{"compound": "monoclinic MoTa3As3P", "space_group": "#8", "system": "neutral Ta vacancy (V_{Ta}) (site 3 of 3), vs. pure elements, 24 atoms/cell", "method": "DFT-HSE06", "remark": "doubtful: it includes the strain energy of another functional's geometry", "formation enthalpy [eV]": 2.72}
{"compound": "tetragonal AlCoFe4", "space_group": "#123", "system": "(101) facet, 10.7 Å thick layer", "method": "BEEF-vdW", "DOS within ~0.2 eV of EF [states/eV per atom]": 0.770, "degree of spin polarisation around EF [%]": -52.17, "highest spin moment of any atom [μ_B]": 2.907}